Crystal & Symmetry & System & Theory & Remark & Magnetization M [μB per atom] \\
\hline
iron monoboride & Pnma, orthorhombic & (001)-oriented surface, 4.0 Å thick film & LDA & - & 0.9 \\
Fe3Pt6NiAg2 & C2/m & - & PBE & - & 1.1 \\
TiPS₃ & R3̄, rhombohedral & freestanding sheet, N = 2 layers & LDA & doubtful & 0.0 \\
NiCoO₃ & R3c, rhombohedral & - & PBEsol & - & 0.2 \\
Co₂Fe₂Mn & Immm, orthorhombic & (001)-oriented surface, 12.3 Å thick film & PBEsol & doubtful & 0.9 \\
FeNi & - & (101)-cut slab, thickness t ≈ 8 Å & WC & - & 1.7 \\
AgCo₂ & I4/mmm, tetragonal & (110)-oriented surface, 3.8 Å thick film & PBEsol & - & 1.3 \\
AlAgCo & P3m1, trigonal & (112̄0)-oriented surface, 5.6 Å thick film & r2SCAN & - & 0.5 \\